Relaxed structures from a DFT study of Cl on C's site at the C core of the basal 90° Shockley partial in SiC (P63mc)

They can include metastable forms and reference structures, such as a clean host or a free molecule. Learned potentials proposed many of the starting structures, and made any amorphous part.

The defect in the dipole's cell (C447ClSi448, charge +1), relaxed in r2SCAN:
896
Lattice="19.5527 -20.1928 -1.5565 17.7566 20.1928 1.5522 0 0 12.3107" pbc="T T T"
C 8.855 -5.532 -0.052
Si 8.637 -2.266 -0.136
C 17.579 -17.965 -0.011
Si 19.369 -17.341 -0.004
C 19.455 -15.448 -0.007
Si 15.941 -14.795 -0.009
Si 21.244 -14.824 -0.006
C 15.972 -12.903 -0.01
C 21.284 -12.921 -0.01
Si 14.209 -12.276 -0.011
Si 19.513 -12.287 -0.01
Si 24.854 -12.311 -0.017
C 14.206 -10.399 -0.013
C 19.521 -10.395 -0.011
C 24.866 -10.4 -0.013
Si 12.432 -9.8 -0.014
Si 17.744 -9.763 -0.012
Si 23.085 -9.757 -0.012
Si 28.433 -9.763 -0.015
C 12.41 -7.918 -0.018
C 17.72 -7.87 -0.013
C 23.076 -7.846 -0.011
C 28.441 -7.834 -0.009
Si 8.856 -7.406 -0.031
Si 14.171 -7.273 -0.016
Si 19.492 -7.24 -0.012
Si 24.859 -7.2 -0.01
Si 30.233 -7.208 -0.017
C 14.115 -5.385 -0.017
C 19.436 -5.35 -0.013
C 24.83 -5.288 -0.006
C 30.259 -5.29 -0.021
Si 10.629 -5.214 -0.015
Si 5.392 -4.82 -0.013
Si 15.871 -4.736 -0.017
Si 21.204 -4.706 -0.014
Si 32.079 -4.69 -0.01
Si 26.62 -4.62 0.029
Cl 10.662 -3.069 -0.006
C 5.477 -2.931 -0.006
C 15.753 -2.845 -0.017
C 21.09 -2.811 -0.018
C 32.161 -2.784 -0.015
Si 3.77 -2.24 0.02
Si 13.966 -2.222 -0.041
Si 19.273 -2.195 -0.016
Si 24.646 -2.117 0.008
Si 30.374 -2.108 -0.028
C 13.734 -0.345 -0.027
C 19.067 -0.311 -0.012
C 36.008 -0.304 -0.002
Si 11.912 0.247 0.047
C 26.566 -2.685 0.089
C 4.044 -0.35 0.082
Si 5.913 0.243 0.129
Si 27.174 0.536 0.368
Si 9.335 0.229 1.317
C 8.036 -3.058 1.408
Si 25.085 0.534 1.398
C 20.23 -17.98 1.538
Si 22.037 -17.362 1.544
C 22.12 -15.467 1.535
C 16.807 -15.431 1.529
Si 23.92 -14.851 1.528
Si 18.585 -14.807 1.53
C 13.328 -12.881 1.529
C 18.624 -12.911 1.529
C 23.955 -12.941 1.525
Si 16.858 -12.28 1.528
Si 22.18 -12.296 1.528
C 11.55 -10.411 1.528
C 16.86 -10.395 1.526
C 22.191 -10.395 1.527
C 27.539 -10.41 1.524
Si 9.771 -9.823 1.528
Si 15.086 -9.774 1.526
Si 20.41 -9.762 1.527
Si 25.761 -9.756 1.526
C 9.761 -7.951 1.517
C 15.06 -7.886 1.522
C 20.391 -7.861 1.527
C 25.762 -7.834 1.529
Si 11.539 -7.372 1.546
Si 16.826 -7.253 1.524
Si 22.169 -7.226 1.527
Si 27.549 -7.19 1.534
C 6.241 -5.469 1.525
C 11.511 -5.485 1.546
C 16.768 -5.365 1.522
C 22.12 -5.331 1.527
C 27.557 -5.27 1.545
Si 8.002 -4.906 1.486
Si 13.248 -4.786 1.528
Si 18.528 -4.723 1.523
Si 23.894 -4.677 1.53
Si 29.384 -4.657 1.532
C 13.166 -2.877 1.54
C 18.409 -2.83 1.521
C 23.779 -2.783 1.531
C 29.455 -2.76 1.533
Si 16.609 -2.208 1.519
Si 21.945 -2.175 1.525
Si 33.113 -2.174 1.529
C 16.38 -0.326 1.532
C 21.702 -0.293 1.522
C 33.359 -0.281 1.502
Si 14.552 0.298 1.541
Si 19.906 0.33 1.528
Si 35.158 0.336 1.527
Si 29.927 0.394 1.524
C 8.96 2.105 1.452
C 14.385 2.185 1.537
C 19.733 2.222 1.531
C 24.916 2.386 1.547
Si 10.754 2.771 1.521
Si 16.161 2.825 1.532
Si 21.476 2.865 1.533
Si 31.859 2.894 1.545
C 5.25 4.694 1.542
C 10.689 4.664 1.533
C 16.072 4.715 1.535
C 21.401 4.749 1.541
C 31.923 4.781 1.544
Si 7.058 5.307 1.515
Si 12.473 5.32 1.533
Si 17.843 5.356 1.536
Si 23.15 5.401 1.549
Si 28.429 5.456 1.548
C 7.079 7.227 1.529
C 12.445 7.227 1.538
C 17.8 7.251 1.54
C 23.12 7.281 1.546
C 28.428 7.323 1.543
Si 10.655 7.852 1.536
Si 16.014 7.871 1.539
Si 21.342 7.884 1.543
Si 26.651 7.909 1.548
C 10.657 9.77 1.541
C 16.006 9.765 1.542
C 21.327 9.763 1.543
C 26.641 9.774 1.54
Si 14.228 10.401 1.542
Si 19.554 10.393 1.543
Si 24.858 10.367 1.542
C 24.847 12.237 1.539
C 14.249 12.308 1.547
C 19.567 12.285 1.546
Si 16.036 12.928 1.547
Si 21.338 12.893 1.545
C 21.38 14.776 1.549
C 2.879 -2.874 1.551
Si 6.322 -2.364 1.563
Si 27.663 -2.094 1.606
C 11.13 -0.365 1.64
C 1.338 -0.318 1.557
Si 3.142 0.303 1.578
C 3.351 2.192 1.559
C 30.085 2.289 1.558
Si 5.179 2.795 1.556
Si 26.667 2.99 1.6
C 26.668 4.847 1.572
C 16.091 14.823 1.551
Si 17.884 15.448 1.553
C 17.999 17.345 1.56
Si 16.25 17.994 1.556
C 28.157 -0.24 1.736
Si 11.527 -2.134 1.821
C 6.727 -0.535 1.784
C 8.24 -0.538 2.549
Si 8.78 -2.347 2.944
C 8.874 -5.484 3.033
Si 24.688 -2.121 3.039
C 24.42 -0.238 2.995
C 30.82 -0.25 3.015
Si 22.566 0.359 3.039
Si 7.936 2.732 2.997
C 7.953 4.646 3.037
C 17.574 -17.964 3.069
Si 19.365 -17.34 3.074
C 19.453 -15.447 3.071
Si 15.952 -14.782 3.069
Si 21.241 -14.822 3.071
C 15.979 -12.896 3.068
C 21.283 -12.92 3.067
Si 14.212 -12.279 3.069
Si 19.512 -12.287 3.068
Si 24.856 -12.312 3.062
C 14.21 -10.403 3.067
C 19.52 -10.395 3.067
C 24.867 -10.401 3.065
Si 12.437 -9.807 3.071
Si 17.743 -9.765 3.066
Si 23.085 -9.757 3.066
Si 28.432 -9.762 3.066
C 12.424 -7.935 3.072
C 17.718 -7.871 3.064
C 23.077 -7.846 3.066
C 28.441 -7.833 3.074
Si 8.877 -7.353 3.057
Si 14.179 -7.283 3.064
Si 19.491 -7.241 3.064
Si 24.86 -7.201 3.067
Si 30.233 -7.208 3.076
C 14.129 -5.4 3.061
C 19.434 -5.351 3.063
C 24.833 -5.291 3.066
C 30.261 -5.291 3.084
Si 5.391 -4.829 3.08
Si 10.611 -4.845 3.069
Si 15.88 -4.745 3.064
Si 21.202 -4.708 3.064
Si 32.085 -4.698 3.075
Si 26.623 -4.623 3.074
C 5.473 -2.95 3.098
C 10.557 -2.94 3.091
C 15.782 -2.85 3.066
C 21.083 -2.816 3.061
C 32.181 -2.803 3.08
C 26.575 -2.69 3.076
Si 3.763 -2.248 3.095
Si 14.016 -2.234 3.099
Si 19.268 -2.197 3.06
Si 30.411 -2.113 3.07
C 3.962 -0.352 3.122
C 13.703 -0.356 3.119
C 19.052 -0.313 3.054
C 35.997 -0.302 3.079
Si 0.497 0.322 3.099
Si 17.253 0.316 3.059
Si 32.562 0.36 3.054
C 6.065 2.129 3.081
C 11.669 2.146 3.094
C 17.079 2.207 3.065
C 22.362 2.246 3.073
C 32.711 2.256 3.078
C 27.53 2.377 3.147
Si 13.467 2.799 3.08
Si 18.834 2.845 3.067
Si 24.077 2.928 3.097
Si 34.485 2.871 3.079
Si 29.279 2.998 3.093
C 13.383 4.69 3.074
C 18.746 4.732 3.074
C 24.035 4.801 3.098
C 29.303 4.852 3.083
Si 9.759 5.286 3.067
Si 15.164 5.341 3.075
Si 20.505 5.373 3.078
Si 25.786 5.442 3.106
Si 31.073 5.435 3.083
C 9.758 7.21 3.075
C 15.125 7.242 3.078
C 20.465 7.262 3.081
C 25.771 7.31 3.092
Si 7.978 7.863 3.072
Si 13.334 7.863 3.078
Si 18.684 7.878 3.079
Si 23.993 7.897 3.087
Si 29.313 7.913 3.083
C 13.332 9.767 3.082
C 18.671 9.765 3.081
C 23.98 9.766 3.083
Si 11.552 10.417 3.081
Si 16.896 10.399 3.082
Si 22.205 10.383 3.083
C 11.567 12.341 3.085
C 16.915 12.297 3.085
C 22.208 12.264 3.084
Si 13.364 12.95 3.084
Si 18.693 12.916 3.086
Si 23.975 12.854 3.083
C 18.747 14.806 3.091
C 13.409 14.85 3.086
Si 20.527 15.424 3.091
Si 15.217 15.466 3.089
C 15.324 17.365 3.092
Si 18.9 17.979 3.101
Si 5.75 0.243 3.17
Si 11.829 0.271 3.223
Si 27.878 0.564 3.441
Si 8.312 0.219 4.337
C 8.04 -3.015 4.513
Si 29.971 0.54 4.472
C 8.793 2.082 4.52
C 20.228 -17.978 4.612
Si 22.034 -17.358 4.619
C 22.119 -15.464 4.609
C 16.805 -15.433 4.609
Si 18.584 -14.809 4.61
Si 23.919 -14.849 4.604
C 13.325 -12.888 4.608
C 18.624 -12.912 4.608
C 23.954 -12.939 4.601
Si 16.859 -12.28 4.608
Si 22.179 -12.295 4.605
C 11.55 -10.411 4.607
C 16.86 -10.395 4.606
C 22.191 -10.395 4.605
C 27.539 -10.413 4.602
Si 9.773 -9.815 4.603
Si 15.087 -9.773 4.606
Si 20.411 -9.761 4.605
Si 25.761 -9.756 4.604
C 9.765 -7.947 4.59
C 15.062 -7.886 4.604
C 20.393 -7.86 4.603
C 25.761 -7.832 4.607
Si 11.529 -7.329 4.598
Si 16.828 -7.254 4.604
Si 22.172 -7.224 4.604
Si 27.544 -7.181 4.613
C 6.249 -5.469 4.606
C 11.509 -5.462 4.585
C 16.772 -5.368 4.603
C 22.127 -5.326 4.603
C 27.535 -5.246 4.624
Si 8.007 -4.874 4.573
Si 13.251 -4.794 4.606
Si 18.531 -4.725 4.603
Si 23.906 -4.67 4.603
Si 29.338 -4.606 4.609
C 2.878 -2.868 4.632
C 13.184 -2.91 4.607
C 18.42 -2.832 4.601
C 23.814 -2.768 4.593
C 29.337 -2.632 4.605
Si 6.358 -2.299 4.63
Si 16.629 -2.21 4.607
Si 21.958 -2.173 4.593
Si 33.124 -2.175 4.611
C 1.352 -0.318 4.648
C 16.425 -0.326 4.599
C 21.707 -0.293 4.566
C 33.359 -0.282 4.609
Si 14.622 0.3 4.614
Si 19.911 0.329 4.581
Si 35.155 0.338 4.62
Si 25.125 0.385 4.595
C 3.365 2.188 4.644
C 14.412 2.189 4.604
C 19.731 2.221 4.603
C 24.963 2.284 4.629
C 30.143 2.391 4.622
Si 10.687 2.703 4.608
Si 5.198 2.784 4.641
Si 16.177 2.832 4.606
Si 21.471 2.865 4.609
Si 31.893 2.937 4.619
C 10.656 4.627 4.611
C 5.256 4.686 4.624
C 16.08 4.719 4.611
C 21.399 4.751 4.616
C 26.666 4.833 4.648
C 31.943 4.81 4.62
Si 7.064 5.297 4.598
Si 12.457 5.304 4.612
Si 17.848 5.359 4.614
Si 23.144 5.414 4.625
Si 28.429 5.445 4.632
C 7.081 7.221 4.609
C 12.437 7.219 4.615
C 17.803 7.253 4.618
C 23.116 7.289 4.625
C 28.428 7.316 4.625
Si 10.653 7.855 4.615
Si 16.016 7.873 4.617
Si 21.34 7.887 4.621
Si 26.652 7.908 4.628
C 10.657 9.771 4.619
C 16.007 9.766 4.62
C 21.325 9.765 4.621
C 26.642 9.771 4.62
Si 14.228 10.404 4.62
Si 19.553 10.394 4.621
Si 24.865 10.377 4.621
C 14.249 12.311 4.623
C 19.565 12.284 4.625
C 24.863 12.251 4.617
Si 16.036 12.929 4.625
Si 21.336 12.892 4.625
C 16.091 14.824 4.628
C 21.378 14.773 4.628
Si 17.883 15.45 4.631
C 17.997 17.348 4.638
Si 16.246 17.994 4.633
Si 11.421 -2.35 4.661
Si 27.383 -2.066 4.672
C 6.571 -0.405 4.718
Si 3.169 0.299 4.678
Si 26.672 2.971 4.674
C 11.02 -0.524 4.819
C 26.899 -0.234 4.797
C 9.477 -0.559 5.517
Si 8.968 -2.385 5.978
C 17.578 -17.965 6.145
C 19.455 -15.448 6.149
Si 15.941 -14.794 6.146
Si 21.243 -14.823 6.149
C 15.971 -12.902 6.145
C 21.284 -12.921 6.146
Si 14.208 -12.274 6.145
Si 19.514 -12.287 6.146
Si 24.854 -12.312 6.14
C 14.206 -10.398 6.144
C 19.521 -10.395 6.144
C 24.866 -10.401 6.143
Si 12.431 -9.791 6.144
Si 17.745 -9.764 6.144
Si 23.085 -9.757 6.144
Si 28.433 -9.764 6.141
C 12.412 -7.913 6.141
C 17.721 -7.871 6.142
C 23.076 -7.846 6.144
C 28.442 -7.834 6.147
Si 8.878 -7.358 6.127
Si 14.173 -7.278 6.145
Si 19.493 -7.24 6.143
Si 24.859 -7.2 6.146
Si 30.233 -7.208 6.139
C 8.886 -5.507 6.101
C 14.13 -5.399 6.145
C 19.438 -5.351 6.141
C 24.83 -5.288 6.149
C 30.259 -5.29 6.135
Si 10.64 -4.89 6.14
Si 5.396 -4.816 6.143
Si 15.879 -4.743 6.143
Si 21.206 -4.707 6.141
Si 32.078 -4.691 6.145
C 10.644 -3.065 6.134
C 5.475 -2.93 6.149
C 15.784 -2.853 6.142
C 21.096 -2.812 6.135
C 32.161 -2.784 6.141
Si 19.283 -2.196 6.136
Si 30.374 -2.108 6.127
C 13.816 -0.351 6.148
C 19.088 -0.311 6.128
C 24.239 -0.263 6.098
C 30.642 -0.216 6.079
Si 17.288 0.317 6.13
Si 22.497 0.349 6.12
Si 32.495 0.371 6.126
C 11.708 2.135 6.13
C 17.087 2.209 6.142
C 22.351 2.245 6.145
Si 7.955 2.724 6.109
Si 13.484 2.812 6.137
Si 18.84 2.845 6.146
C 7.96 4.643 6.135
C 13.39 4.699 6.146
Si 15.169 5.346 6.15
Si 19.368 -17.341 6.151
Si 26.62 -4.62 6.185
C 26.566 -2.685 6.244
Si 3.774 -2.238 6.175
Si 14.007 -2.237 6.15
Si 24.646 -2.118 6.163
C 4.042 -0.347 6.239
C 36.006 -0.304 6.153
Si 0.491 0.323 6.173
Si 12.017 0.253 6.182
C 6.097 2.14 6.198
C 32.699 2.257 6.157
C 27.518 2.354 6.225
Si 24.07 2.932 6.15
Si 29.271 2.946 6.176
Si 34.481 2.868 6.161
C 18.749 4.732 6.153
C 24.032 4.802 6.157
C 29.296 4.821 6.169
Si 9.764 5.28 6.152
Si 20.507 5.373 6.156
Si 25.785 5.44 6.18
Si 31.066 5.425 6.161
C 9.761 7.207 6.155
C 15.127 7.244 6.154
C 20.466 7.262 6.159
C 25.771 7.309 6.168
Si 7.98 7.861 6.151
Si 13.336 7.86 6.154
Si 18.685 7.879 6.158
Si 23.994 7.899 6.164
Si 29.312 7.916 6.162
C 13.334 9.765 6.158
C 18.671 9.765 6.16
C 23.982 9.768 6.16
Si 11.555 10.413 6.159
Si 16.896 10.399 6.16
Si 22.207 10.385 6.16
C 11.573 12.33 6.163
C 16.915 12.297 6.163
C 22.212 12.266 6.161
Si 13.366 12.947 6.165
Si 18.693 12.916 6.164
Si 23.983 12.858 6.16
C 13.414 14.846 6.169
C 18.746 14.807 6.168
Si 20.527 15.427 6.171
Si 15.219 15.465 6.168
C 15.33 17.363 6.172
Si 18.9 17.98 6.182
Si 5.916 0.247 6.302
Si 27.174 0.536 6.524
Si 9.425 0.209 7.37
C 8.056 -3.028 7.522
Si 8.019 -4.875 7.616
Si 11.399 -2.288 7.643
C 11.176 -0.409 7.646
Si 25.083 0.533 7.555
C 8.979 2.089 7.581
C 20.23 -17.98 7.694
Si 22.037 -17.362 7.699
C 22.12 -15.467 7.69
C 16.807 -15.431 7.685
Si 23.92 -14.852 7.684
Si 18.585 -14.807 7.686
C 13.327 -12.88 7.684
C 18.624 -12.911 7.684
C 23.954 -12.941 7.681
Si 16.858 -12.28 7.683
Si 22.179 -12.296 7.684
C 11.549 -10.41 7.682
C 16.86 -10.394 7.682
C 22.191 -10.395 7.683
C 27.541 -10.413 7.679
Si 9.773 -9.809 7.681
Si 15.087 -9.773 7.683
Si 20.41 -9.762 7.683
Si 25.762 -9.757 7.681
C 9.764 -7.94 7.672
C 15.063 -7.886 7.682
C 20.391 -7.862 7.682
C 25.762 -7.835 7.684
Si 11.528 -7.319 7.682
Si 16.828 -7.253 7.681
Si 22.169 -7.226 7.683
Si 27.549 -7.19 7.69
C 6.251 -5.46 7.677
C 11.507 -5.454 7.692
C 16.774 -5.369 7.681
C 22.12 -5.332 7.682
C 27.557 -5.27 7.701
Si 13.243 -4.768 7.681
Si 18.533 -4.725 7.68
Si 23.895 -4.678 7.686
Si 29.384 -4.657 7.688
C 2.876 -2.875 7.702
C 13.174 -2.877 7.683
C 18.429 -2.833 7.675
C 23.78 -2.783 7.687
C 29.454 -2.76 7.688
Si 6.36 -2.354 7.686
Si 16.637 -2.209 7.675
Si 21.946 -2.176 7.681
Si 33.113 -2.174 7.685
C 1.335 -0.318 7.712
C 16.463 -0.326 7.662
C 21.703 -0.294 7.677
C 33.358 -0.281 7.658
Si 3.138 0.304 7.731
Si 14.675 0.32 7.667
Si 19.908 0.329 7.682
Si 35.158 0.337 7.683
Si 29.927 0.394 7.68
C 3.35 2.194 7.715
C 14.411 2.199 7.673
C 19.733 2.221 7.687
C 30.085 2.289 7.714
C 24.915 2.385 7.703
Si 10.778 2.736 7.68
Si 5.179 2.798 7.711
Si 16.175 2.836 7.682
Si 21.476 2.864 7.688
Si 31.859 2.894 7.701
C 10.698 4.646 7.689
C 5.249 4.696 7.699
C 16.08 4.722 7.689
C 21.401 4.749 7.696
C 26.668 4.846 7.728
C 31.923 4.781 7.7
Si 7.059 5.303 7.674
Si 12.476 5.313 7.691
Si 17.847 5.36 7.692
Si 23.151 5.402 7.704
Si 28.428 5.456 7.704
C 7.079 7.224 7.687
C 12.446 7.224 7.693
C 17.802 7.254 7.696
C 23.12 7.282 7.702
C 28.427 7.322 7.699
Si 10.657 7.851 7.694
Si 16.015 7.871 7.696
Si 21.342 7.885 7.699
Si 26.652 7.912 7.705
C 10.658 9.769 7.698
C 16.007 9.765 7.699
C 21.328 9.764 7.699
C 26.644 9.776 7.697
Si 14.228 10.401 7.699
Si 19.555 10.394 7.699
Si 24.865 10.378 7.698
C 24.864 12.247 7.695
C 14.249 12.307 7.703
C 19.568 12.285 7.702
Si 16.035 12.928 7.703
Si 21.34 12.895 7.701
C 16.091 14.823 7.707
C 21.382 14.777 7.704
Si 17.883 15.448 7.709
C 17.996 17.345 7.716
Si 16.248 17.994 7.711
Si 27.662 -2.094 7.761
Si 26.666 2.989 7.755
C 6.744 -0.523 7.932
C 28.157 -0.24 7.892
C 8.29 -0.526 8.652
Si 8.804 -2.341 9.049
Si 7.949 2.706 9.143
C 17.574 -17.964 9.224
Si 19.365 -17.34 9.229
C 19.452 -15.447 9.226
Si 15.951 -14.781 9.224
Si 21.241 -14.822 9.226
C 15.978 -12.895 9.224
C 21.282 -12.921 9.223
Si 14.211 -12.277 9.224
Si 19.512 -12.287 9.223
Si 24.857 -12.314 9.217
C 14.208 -10.401 9.222
C 19.52 -10.395 9.222
C 24.868 -10.402 9.22
Si 12.436 -9.801 9.217
Si 17.743 -9.765 9.222
Si 23.086 -9.758 9.222
Si 28.433 -9.764 9.22
C 12.423 -7.928 9.208
C 17.719 -7.871 9.222
C 23.077 -7.847 9.222
C 28.441 -7.834 9.229
Si 8.877 -7.34 9.201
Si 14.176 -7.271 9.218
Si 19.491 -7.241 9.221
Si 24.86 -7.202 9.223
Si 30.233 -7.208 9.231
C 8.876 -5.47 9.183
C 14.125 -5.389 9.221
C 19.435 -5.352 9.221
C 24.833 -5.291 9.222
C 30.261 -5.291 9.239
Si 5.394 -4.826 9.222
Si 10.61 -4.798 9.201
Si 15.879 -4.738 9.218
Si 21.203 -4.708 9.221
Si 32.085 -4.698 9.231
Si 26.623 -4.623 9.23
C 5.476 -2.949 9.225
C 10.545 -2.919 9.157
C 15.794 -2.852 9.212
C 21.086 -2.816 9.22
C 32.181 -2.803 9.236
C 26.574 -2.69 9.232
Si 3.764 -2.248 9.238
Si 14.024 -2.208 9.211
Si 19.273 -2.198 9.22
Si 24.687 -2.121 9.196
Si 30.411 -2.113 9.226
C 13.904 -0.311 9.188
C 19.061 -0.315 9.216
C 35.996 -0.302 9.235
C 24.417 -0.238 9.152
C 30.82 -0.25 9.17
Si 12.03 0.106 9.18
Si 17.266 0.315 9.219
Si 22.562 0.359 9.197
Si 32.562 0.36 9.209
C 6.068 2.128 9.234
C 11.703 2.055 9.238
C 17.079 2.208 9.224
C 22.36 2.246 9.23
C 32.711 2.256 9.233
Si 13.472 2.772 9.229
Si 18.834 2.845 9.224
Si 34.485 2.871 9.235
Si 29.279 2.998 9.248
C 7.959 4.629 9.191
C 13.385 4.674 9.227
C 18.747 4.732 9.23
C 29.303 4.852 9.238
Si 9.767 5.267 9.223
Si 15.163 5.335 9.23
Si 20.505 5.373 9.234
Si 31.072 5.436 9.238
C 9.761 7.199 9.23
C 15.124 7.238 9.233
C 20.465 7.262 9.236
C 25.771 7.31 9.246
Si 7.981 7.858 9.228
Si 13.334 7.858 9.235
Si 18.685 7.879 9.235
Si 23.994 7.9 9.241
Si 29.312 7.916 9.238
C 13.332 9.765 9.238
C 18.671 9.765 9.237
C 23.982 9.769 9.237
Si 11.553 10.417 9.237
Si 16.896 10.398 9.237
Si 22.208 10.387 9.237
C 11.567 12.341 9.241
C 16.915 12.296 9.241
C 22.213 12.268 9.239
Si 13.364 12.95 9.24
Si 18.693 12.916 9.241
Si 23.984 12.863 9.232
C 13.409 14.85 9.242
C 18.747 14.806 9.246
Si 20.527 15.424 9.245
Si 15.217 15.466 9.245
C 15.324 17.365 9.247
C 3.961 -0.352 9.269
Si 5.751 0.244 9.307
Si 0.496 0.321 9.254
C 27.53 2.377 9.302
Si 24.076 2.927 9.253
C 24.034 4.8 9.254
Si 25.785 5.442 9.261
Si 18.898 17.979 9.255
Si 27.878 0.564 9.597
Si 11.575 -1.857 10.28
Si 8.338 0.208 10.496
Si 29.971 0.54 10.628
C 9.762 -7.95 10.742
Si 11.535 -7.357 10.728
C 11.503 -5.467 10.73
Si 8.001 -4.878 10.707
Si 13.238 -4.749 10.749
C 8.034 -3.008 10.654
C 13.14 -2.869 10.741
C 21.702 -0.293 10.728
Si 19.903 0.329 10.747
C 8.801 2.06 10.683
Si 10.703 2.636 10.743
Si 7.067 5.288 10.75
C 20.229 -17.979 10.767
Si 22.035 -17.359 10.773
C 22.119 -15.465 10.764
C 16.805 -15.433 10.764
Si 23.92 -14.851 10.758
Si 18.584 -14.809 10.766
C 13.324 -12.888 10.763
C 18.623 -12.911 10.763
C 23.954 -12.941 10.756
Si 16.858 -12.279 10.763
Si 22.179 -12.296 10.76
C 11.55 -10.41 10.758
C 16.859 -10.394 10.762
C 22.191 -10.395 10.76
C 27.54 -10.414 10.756
Si 9.771 -9.82 10.753
Si 15.086 -9.771 10.76
Si 20.411 -9.761 10.761
Si 25.762 -9.756 10.759
C 15.059 -7.882 10.759
C 20.393 -7.86 10.76
C 25.761 -7.833 10.762
Si 16.826 -7.251 10.76
Si 22.172 -7.224 10.76
Si 27.544 -7.181 10.768
C 6.248 -5.466 10.76
C 16.769 -5.366 10.76
C 22.127 -5.326 10.76
C 27.535 -5.246 10.78
Si 18.529 -4.724 10.759
Si 23.906 -4.67 10.759
Si 29.338 -4.607 10.764
C 2.883 -2.868 10.783
C 18.415 -2.832 10.76
C 23.813 -2.767 10.75
C 29.337 -2.632 10.761
Si 6.319 -2.295 10.751
Si 16.619 -2.21 10.758
Si 21.956 -2.173 10.752
Si 33.124 -2.175 10.766
Si 27.382 -2.066 10.827
C 6.562 -0.409 10.845
C 1.354 -0.319 10.802
C 16.43 -0.328 10.769
C 33.359 -0.282 10.764
Si 3.171 0.297 10.828
Si 14.633 0.309 10.755
Si 35.155 0.337 10.776
Si 25.124 0.385 10.751
C 3.366 2.186 10.798
C 14.411 2.191 10.772
C 19.727 2.221 10.763
C 24.962 2.284 10.784
C 30.143 2.391 10.777
Si 5.2 2.781 10.792
Si 16.173 2.831 10.765
Si 21.469 2.864 10.766
Si 31.893 2.937 10.774
Si 26.672 2.971 10.829
C 10.663 4.593 10.759
C 5.257 4.683 10.778
C 16.079 4.718 10.768
C 21.398 4.75 10.772
C 26.666 4.833 10.803
C 31.942 4.81 10.775
Si 12.456 5.287 10.763
Si 17.846 5.359 10.769
Si 23.144 5.414 10.78
Si 28.428 5.445 10.787
C 7.082 7.215 10.763
C 12.437 7.21 10.769
C 17.802 7.253 10.773
C 23.116 7.289 10.778
C 28.427 7.316 10.779
Si 10.655 7.85 10.768
Si 16.015 7.87 10.772
Si 21.34 7.888 10.776
Si 26.652 7.909 10.781
C 10.658 9.768 10.774
C 16.007 9.765 10.775
C 21.326 9.765 10.775
C 26.642 9.773 10.772
Si 14.228 10.403 10.775
Si 19.554 10.394 10.776
Si 24.866 10.38 10.773
C 14.249 12.31 10.778
C 19.566 12.284 10.779
C 24.865 12.255 10.771
Si 16.036 12.929 10.78
Si 21.338 12.893 10.777
C 16.091 14.824 10.783
C 21.38 14.774 10.782
Si 17.884 15.45 10.785
C 17.997 17.348 10.793
Si 16.246 17.994 10.789
C 26.898 -0.234 10.952
C 10.704 -0.548 11.21
C 9.296 -0.567 11.896
C 30.642 -0.216 12.235
C 24.24 -0.262 12.254
Si 0.494 0.323 12.328
Si 17.256 0.315 12.306
Si 22.498 0.35 12.277
Si 32.495 0.371 12.281
C 11.688 2.132 12.309
C 17.077 2.207 12.307
C 22.351 2.246 12.3
C 32.699 2.257 12.312
Si 7.953 2.718 12.263
Si 13.469 2.799 12.299
Si 18.834 2.843 12.305
Si 24.07 2.932 12.306
Si 29.271 2.946 12.331
Si 34.481 2.868 12.316
C 7.961 4.637 12.289
C 13.385 4.69 12.305
C 18.746 4.73 12.309
C 24.032 4.802 12.312
C 29.296 4.821 12.324
Si 9.766 5.272 12.293
Si 15.164 5.34 12.305
Si 20.505 5.372 12.312
Si 25.785 5.44 12.335
Si 31.066 5.424 12.316
C 9.761 7.202 12.305
C 15.126 7.241 12.31
C 20.465 7.261 12.314
C 25.77 7.309 12.322
Si 7.98 7.858 12.303
Si 13.335 7.858 12.307
Si 18.684 7.877 12.313
Si 23.993 7.897 12.317
Si 29.312 7.916 12.315
C 13.333 9.763 12.312
C 18.671 9.764 12.315
C 23.981 9.766 12.312
Si 11.555 10.412 12.313
Si 16.896 10.398 12.315
Si 22.206 10.385 12.314
C 11.573 12.33 12.318
C 16.915 12.297 12.318
C 22.21 12.266 12.315
Si 13.366 12.947 12.32
Si 18.693 12.916 12.318
Si 23.979 12.857 12.308
C 13.415 14.846 12.324
C 18.747 14.807 12.323
Si 20.528 15.427 12.323
Si 15.22 15.465 12.324
C 15.331 17.363 12.328
Si 18.903 17.979 12.335
C 6.098 2.134 12.352
C 27.519 2.354 12.38
